DFT results

Q: What does ωB97M-V//ωB97X-D3(BJ) give for the fragmentation of AuCl into gold and chlorine atoms in the vapor phase (remark: not checked against measurements)?
A: The 0 K bond dissociation energy is 2.96 eV.

Q: What does r²SCAN+rVV10 give for a free-standing cubic (P-43m) HfO2(111) slab with 4 cation layers (unpassivated, symmetry enforced) (remark: not checked against measurements; keeps its phase only while its symmetry is held)?
A: The mean cation–O bond length for 3-coordinate O on the higher-vacuum-level side is 2.21 Å, the mean Bader charge on O atoms coordinated to 3 cations on the higher-vacuum-level face is -1.35 e, the mean cation–O bond length for 4-coordinate O on the higher-vacuum-level side is 2.18 Å and the mean Bader charge on O atoms coordinated to 4 cations on the higher-vacuum-level face is -1.34 e.

Q: What does r²SCAN+rVV10 give for the reaction SiH2(g) + Cl* → SiH2Cl* (insertion in a surface bond) at a surface Si atom on Cl/Si(111) (lateral cell area of 1.15 nm²) (remark: not checked against measurements; a structure isn't fully relaxed; other bonds change too)?
A: The adsorption energy before reaction (negative if bound) is -0.71 eV.

Task: estimate the rev-vdW-DF2 result for Ti in place of one Al atom 4.2 Å below the Al/Ni-terminated NiAl(110) surface (remark: this method missed its lab check on pure metals).
Answer: substitutional energy of Ti at the Al site (μ_Ti and μ_Al from the pure solids) 0.41 eV

Q: What does HSE06 on r²SCAN geometries give for an O atom (bonded to 1 In, 1 Ga and 1 Zn at 1.83 to 2.09 Å) in amorphous In-Ga-Zn oxide (In:Ga:Zn = 1:3:2) (defect-free, quenched sample 3) (remark: such values missed their lab check; a learned potential made the glass)?
A: The ¹⁷O quadrupolar coupling constant C_Q is 5.47 MHz.

Task: estimate the DFT (r2SCAN) result for a Ti vacancy in a stack of amorphous SiO2 between TiN(001) electrodes with 1.7 more O per nm² (interface 1, first electrode layer from the oxide, 5 nitrogen neighbours, N = 8.6×10¹³ cm⁻²) (remark: one site in one model; only its sign was checked against measurements).
Answer: shift in electron barrier height (positive if the EWF increases) 0.09 eV

Task: estimate the r²SCAN+rVV10 result for an α-In2Se3-type monolayer of In2Se3 (at +1% biaxial strain, uniform polarization reversal at fixed lattice) (remark: not checked against measurements).
Answer: switching barrier 45.87 meV per 5-atom cell

Task: estimate the DFT (r2SCAN) result for Ru diffusion via vacancies in hexagonal Ti3SiC2 (space group P63/mmc) (occupying the Si lattice site, associated with a missing Si atom) (remark: not checked against measurements).
Answer: E_b(solute–vacancy), with E_b > 0 for attraction 0.01 eV

Task: estimate the LAK on r²SCAN geometries result for an O atom (bonded to 4 Ga; 3.74 Å from the defect) at an O vacancy holding two H (charge +2; as one H on metal and a hydroxyl; the missing O was bonded to 3 Ga; nearest metals Ga at 1.8 Å, Ga at 1.8 Å, Ga at 2.6 Å, Ga at 3.1 Å and Ga at 3.5 Å) in amorphous Ga2O3 (remark: such values missed their lab check; a learned potential made the glass; the sign means little, as η is near 1).
Answer: ¹⁷O quadrupolar coupling constant C_Q 2.70 MHz

Task: estimate the DFT (r2SCAN) result for diffusion of the Si_Al-Vac_Al complex in AlAs (path: the lowest for long-range travel, charge -2) (remark: not checked against measurements).
Answer: lowest principal value of the migration dipole tensor, P_saddle − ⟨P_ground⟩ with the ground state averaged over its orientations (positive when it dilates the lattice) -3.8 eV, intermediate principal value of the saddle-point elastic dipole tensor relative to the orientation-averaged ground state (positive = expansive) -3.0 eV and max. principal value of the migration dipole tensor, transition state minus orientational average of the ground state (> 0 for expansion) 4.3 eV

Task: estimate the PBE0-D3(BJ)//ωB97X-D3(BJ) result for the gas-phase dissociation SiCl(OMe)3 → Si(OMe)3 + Cl (remark: not checked against measurements).
Answer: 0 K bond dissociation energy 5.05 eV

Q: What does PBE0-D3(BJ)/SMD//B3LYP-D4 give for water-induced Ge–Ge bond scission in the GeH(OH)2-GeH3 cluster model of germanium in aqueous solution (extra explicit H2O: 3, medium: pure water, mechanism: direct with no adduct) (remark: this method missed its lab check)?
A: The G(reactant complex) − G(separated reactants) at 25 °C is 8.8 kJ mol⁻¹, the G(TS1) − G(separated reactants) for Ge–O formation, Ge–Ge cleavage and H transfer at 25 °C is 139.5 kJ mol⁻¹, the ΔG(separated reactants → intermediate) at 25 °C, with the bond cleaved and a new substituent on the central atom is 127.9 kJ mol⁻¹, the Gibbs free energy of TS2 (2 H transfers) relative to the separated reactants at 25 °C is 135.1 kJ mol⁻¹ and the relative Gibbs energy of the post-reaction complex (25 °C, separated reactants as zero) is 16.5 kJ mol⁻¹.

Q: What does DFT (r2SCAN) give for the Σ21 (4-21)[11-2] symmetric tilt grain boundary in bcc Ta?
A: The nearest-neighbour Ta–Ta spacing (minimum) is 2.57 Å.

Task: estimate the ωB97M-V/SMD//B3LYP-D4 with 12 explicit outer waters result for the aqueous equilibrium [Ni(H2O)6]²⁺ + C2H3N3 ⇌ [Ni(C2H3N3)(H2O)5]²⁺ + H2O (ligand, in any protonation state: 1,2,3-triazole) (remark: this method missed its lab check; the method's mean absolute error on like measurements is 1.8 log units).
Answer: log K for binding at 25 °C 2.4 and standard free energy of reaction (ΔG°_r, 25 °C) -13.6 kJ mol⁻¹

Task: estimate the DFT (r2SCAN) result for Zn on the Si site in 4H-SiC (space group P63mc) (site 2b, first coordination shell 4 × C, average site–C distance 1.89 Å) (remark: this charge state isn't settled).
Answer: Bader charge of the Zn atom in charge state 0 0.88 e

Task: estimate the HSE06-D3//r²SCAN+rVV10 result for SnCl2 on α-cristobalite SiO2(101) with 4.9 single silanols per nm² (not dissociated, surface concentration 0.61E14 cm-2) (remark: the same calculation in r2SCAN+rVV10 missed its lab check).
Answer: adsorption energy, negative when adsorption is favourable -1.15 eV

Task: estimate the RPBE//rev-vdW-DF2 result for the HI* + O* -> OH* + I* step on the Mo(321) slab.
Answer: activation barrier with respect to the separately adsorbed reactants 0.08 eV

Task: estimate the ωB97M-V/SMD//B3LYP-D4 result for the aqueous cleavage of the Si-Si bond of Si(OH)-Si at a corner of a ten-atom cage cut from silicon and capped with H, as on a (111) face (a cluster model of silicon) by water (neat H₂O, associative path, 3 added explicit H₂O) (remark: this method missed its lab check).
Answer: gas-phase electronic term ΔE‡_gas of the Gibbs energy of activation at 25 °C 82.4 kJ mol⁻¹, continuum solvation contribution to the Gibbs energy of activation at 25 °C -27.2 kJ mol⁻¹, ΔZPVE term in ΔG‡ (25 °C) 0.9 kJ mol⁻¹, thermal enthalpy contribution to the Gibbs free energy of activation at 25 °C -0.7 kJ mol⁻¹ and entropic barrier −TΔS‡ at 25 °C 47.0 kJ mol⁻¹

Task: estimate the PBE0-D3(BJ)//ωB97X-D3(BJ) result for the gas-phase ion-pair formation e⁻ + SiCl2(NH2) → SiCl2⁺ + NH2⁻ + e⁻ (remark: not checked against measurements).
Answer: thermochemical onset at 0 K 11.75 eV

Q: What does HSE06 on r²SCAN+rVV10 geometries give for a free-standing (100) film of 6 cation layers cut from antipolar orthorhombic (Pbca) Hf0.5Zr0.5O2 (indexed on a 10.0 × 5.2 × 5.1 Å cell, Hf and Zr in alternate planes, with 4 H2O taken up on each face per 27 Å² cell) (remark: the same calculation in r2SCAN+rVV10 missed its lab check)?
A: The surface energy γ (mean of both faces, relative to the crystal and free H2O at 0 K) is -0.6 J/m2 and the average adsorption energy E_ads per H2O molecule, referenced to the clean slab (negative if favourable) is -1.030 eV.

Q: What does DFT (r2SCAN) give for orthorhombic Nb5B6 (space group Cmmm) (r²SCAN geometry, a < c < b setting)?
A: The ρλ along the a axis at constant λ is 11.6 ×10⁻¹⁶ Ω m², the b-axis ρ₀λ figure of merit in the constant-mean-free-path approximation is 12.5 ×10⁻¹⁶ Ω m², the product of bulk resistivity and electron mean free path for current along c, with constant mean free path is 13.9 ×10⁻¹⁶ Ω m² and the resistivity × mean free path (constant MFP, based on direction-averaged conductivity) is 12.6 ×10⁻¹⁶ Ω m².

Task: estimate the DFT-PBEsol result for perovskite SrTiO3 with 1 Zr for Ti in 4 formula units ((001) film at +1% biaxial strain, space group P1) (remark: not checked against measurements; for one orientation of the dopants).
Answer: energy of the strained cell relative to the stress-free cell 16.2 meV per formula unit and mean in-plane stress (positive for tension) 2.7 GPa

Q: What does DD-RSH-CAM give for Cl on the Sb site in GaSb (remark: a charge may not be stable)?
A: The lowest stable charge state q is -2 e.

Q: What does scalar-relativistic ωB97M-V give for a pair of neutral Ne and Tc atoms in vacuum (lowest-lying state found, measured from the free-atom dissociation limit) (remark: not checked against measurements)?
A: The interaction energy at a separation of 1.8 Å is 2.772 eV, the interaction energy at a separation of 2 Å is 1.328 eV, the interaction energy at a separation of 2.2 Å is 0.706 eV, the interaction energy at a separation of 2.4 Å is 0.417 eV, the interaction energy at a separation of 2.6 Å is 0.257 eV and the interaction energy at a separation of 2.8 Å is 0.151 eV.